Vacancy-assisted Ni migration in orthorhombic IrSi in Pnma (at a Si lattice site with a paired Si vacancy, cell axes ordered b < a < c) was studied in optB86b-vdW on r2SCAN geometries (remark: not checked against measurements), where its solute-vacancy binding energy (positive if they attract) equals 0.25 eV. Within RPBE on r2SCAN geometries, K migration by the vacancy mechanism in MoN in Pnma (on Mo's site, paired with a vacancy of Mo, axes b < c < a) (remark: not checked against measurements; the perfect host can distort, which makes this less sure; a structure wasn't relaxed in its final electronic state) is found to have a solute-vacancy binding energy (positive if they attract) of 0.87 eV. Vacancy-assisted In migration in cubic NiSi2 in Fm-3m (substitutional on the Si site, paired with V_Si) was studied in r2SCAN (remark: not checked against measurements), where its solute-vacancy binding energy (positive if they attract) equals 0.18 eV. Within RPBE on r2SCAN geometries, vacancy-assisted Pd migration in cubic NbC in Fm-3m (substitutional on the Nb site, paired with V_Nb) (remark: not checked against measurements; the ideal crystal is unstable in this method) is found to have a solute-vacancy binding energy (positive if they attract) of 0.09 eV. Within RPBE on r2SCAN geometries, vacancy-assisted Pt migration in trigonal Nb2N in P-31m (substitutional on the Nb site, paired with V_Nb) (remark: not checked against measurements) is found to have a solute-vacancy binding energy (positive if they attract) of 0.27 eV. Vacancy-assisted La migration in cubic TiC in Fm-3m (substitutional on the Ti site, paired with V_Ti) was studied in optB86b-vdW on r2SCAN geometries (remark: not checked against measurements), where its solute-vacancy binding energy (positive if they attract) equals 3.43 eV. Within optB86b-vdW on r2SCAN geometries, vacancy-assisted Zr migration in cubic ScAl in Pm-3m (substitutional on the Sc site, paired with V_Sc) (remark: not checked against measurements) is found to have a solute-vacancy binding energy (positive if they attract) of 0.08 eV. Vacancy-assisted Ir migration in tetragonal WSi2 in I4/mmm (initial configuration Ir on Si site plus V(Si), ground-state pair has Ir shifted to the W site) was studied in r2SCAN (remark: not checked against measurements; may not be converged with the cell's size; the host rearranges differently round the pair and the lone vacancy), where its solute-vacancy binding energy (positive if they attract) equals 0.93 eV.